Compound, Space group, Case, lab value, Method, Remark, Result
Pb5 S2 Se2 Te1, C2/m, -, -, HSE06, -, theoretical band gap 0.79 eV
C₆H₆O₄, P2₁, -, -, LDA, doubtful, hole mass (harmonic mean over directions) 4.393 m_e
Ag2 Rb1 Se2 Tl1, P3̄m1, "P3̄m1 ordered phase, 62% dissimilar pairs", -, mBEEF, doubtful: it includes the strain energy of another functional's geometry, formation energy -0.53 eV per atom
Hf1 Te1, P4/nmm, "ε_biax = +3.6% in the (001) plane, all other strains zero", -, LDA, doubtful, mean Fermi velocity 3.215 10⁵ m/s
In2O, P-3m1, -, In2O (phase not stated): density = 6.99 g/cm³, r2SCAN, -, density 6.645 g/cm³; mean distance to the nearest neighbour 2.423 Å; lattice constant a 3.202 Å; lattice constant c 6.913 Å; mean distance from the In site to its 3 nearest neighbours 2.423 Å
Ag1 Ga1 Mg2 O3 Se1, Cm, -, -, PBEsol, -, bulk modulus 87 GPa
Hf1 S2 Sn1 Te2, P3̄m1, "ε_biax = +2% in the (0001) plane, all other strains zero", -, rev-vdW-DF2, doubtful, energy relative to the unstrained cell 7.420 meV/atom
CdCN2, R-3m, -, -, HSE06+BSE, -, refractive index at 589 nm with excitons 2.150
Cd2 Ga3 Zn3, R32, "biaxial ε_∥ = +3%, (0001) plane", -, r2SCAN, doubtful, density of states within about 0.2 eV of the Fermi level 0.346 states/eV per atom
Ag6 In1 Mg5, Immm, -, -, HSE06, -, formation energy -0.22 eV per atom
Co1 Mn2 O6 Ta1, P1, -, -, SevenNet-0 (machine-learned potential), -, bulk modulus 121 GPa
In12 Mn1, Im3̄, under 2 GPa pressure, -, PBEsol, -, reflectance at 589 nm 82.82 %; refractive index at 589 nm 1.984; extinction coefficient at 589 nm 6.108; refractive index at 193 nm 0.202; extinction coefficient at 193 nm 1.936
Be2HgZnTeSe3, Cm, +0.8% biaxial strain in the (001) plane, -, r2SCAN, -, "hole mass (harmonic mean over directions) 0.337 m_e; energy relative to the unstrained cell 0.921 meV/atom; mean in-plane stress, positive in tension 0.848 GPa"
Ba2 O7 Sn2 Sr1, I4/mmm, -, -, MS-PBEl, doubtful: it includes the strain energy of another functional's geometry, formation energy -2.27 eV per atom
P1 Se2 Sn2, R3̄m, -, -, r2SCAN+D3(BJ), -, lattice constant a 3.868 Å; lattice constant c 28.11 Å; density 5.833 g/cm³; mean distance to the nearest neighbour 2.722 Å; shortest distance from Sn to its first shell of neighbours 2.714 Å; longest distance from Sn to its first shell of neighbours 2.757 Å
Fe1 Li1 Mg1 O3, Imm2, -, -, r2SCAN0, -, theoretical band gap 4.90 eV
Au1 In1 Ni2 Sb1, P3m1, -, -, HSE06, -, volume 16.9 Å³ per atom
Np1 S1, Pm3̄m, -, -, PBEsol, -, density 12.12 g/cm³; mean distance to the nearest neighbour 2.882 Å; lattice constant a 3.328 Å; mean distance from the S site to its 8 nearest neighbours 2.882 Å
Mo1 O3 Sr1, Imma, "biaxial ε_∥ = -0.8%, (001) plane", -, PBEsol, -, volume 12.2 Å³ per atom
Pd1 Sc2 Zr1, P4/mmm, "biaxial ε_∥ = -0.5%, (001) plane", -, r2SCAN, "doubtful: the average over energy may be far from the value at the Fermi level itself, and can even change the other way", density of states within about 0.2 eV of the Fermi level 1.066 states/eV per atom
Ag3CuSe2, R32, -, -, HSE06, doubtful: it includes the strain energy of another functional's geometry, formation energy -0.18 eV per atom
Bi1 In1 Te3, R3m, -, -, rVV10, doubtful: the gap is so narrow that the bands may be crossed or inverted, theoretical band gap 0.02 eV
Al1 Pt2, Pnma, "biaxial ε_∥ = +1.5%, (100) plane", -, r2SCAN-L, -, density of states within about 0.4 eV of the Fermi level 0.366 states/eV per atom
Hg4 Pd2 Y3, C2/m, -, -, MS-B86bl, -, density of states within about 0.2 eV of the Fermi level 0.496 states/eV per atom
Tl1 Zr5, Cmmm, "biaxial ε_∥ = +1.6%, (010) plane", -, r2SCAN, -, lattice constant a 4.533 Å; lattice constant b 13.62 Å; lattice constant c 4.487 Å; density 7.918 g/cm³; mean distance to the nearest neighbour 3.187 Å; shortest distance from Zr to its first shell of neighbours 3.187 Å
S2 Tl1 Yb1, P6₃/mmc, -, -, PBEsol, -, volume 24.1 Å³ per atom
SrZrSeO6, P312, -, -, PET-OMat-S (machine-learned potential), -, volume 14.4 Å³ per atom
Mo5 Zr1, Cmmm, -, -, PBEsol, -, density of states within about 0.2 eV of the Fermi level 0.493 states/eV per atom; shear modulus (Hill average) 100.5 GPa; Young's modulus (Hill average) 264.4 GPa; Poisson's ratio (Hill average) 0.315; longitudinal speed of sound in a polycrystal 6.153 km/s; transverse speed of sound in a polycrystal 3.198 km/s
Mo3 Se4, R3̄m, lattice fixed to that of Bi₃Se₄, -, rVV10, -, density of states within about 0.2 eV of the Fermi level 0.838 states/eV per atom; elastic constant C11 141.2 GPa; elastic constant C12 37.15 GPa; elastic constant C13 0.40 GPa; elastic constant C33 -2.21 GPa; elastic constant C44 -1.09 GPa
Au1 Sc2 Tl1, P4/mmm, -, -, optB88-vdW, -, density of states within about 0.2 eV of the Fermi level 0.875 states/eV per atom; mean Fermi velocity 3.241 10⁵ m/s; shear modulus (Hill average) 29.81 GPa; Young's modulus (Hill average) 79.86 GPa; elastic constant C11 112.5 GPa; elastic constant C12 65.98 GPa
Al5Ga3P4As4, P1, -1.5% uniaxial strain along [100], -, PBEsol, -, "density of states within about 0.4 eV of the Fermi level 0.301 states/eV per atom; energy relative to the unstrained cell 0.703 meV/atom; uniaxial stress, positive in tension -0.978 GPa"
Ca2 O6 Pd1 Zr1, Fm3̄m, -, -, PBEsol, doubtful, mean electron effective mass 0.38 electron masses